{"compound": "2H-MoS2", "system": "Mn_i", "method": "DD-RSH-CAM", "remark": "this charge state isn't settled", "d_min(Mn–S), q = +2 [angstrom]": 2.48, "d_min(Mn–S), q = +1 [angstrom]": 2.49, "d_min(Mn–S), q = 0 [angstrom]": 2.48, "d_min(Mn–S), q = -1 [angstrom]": 2.48}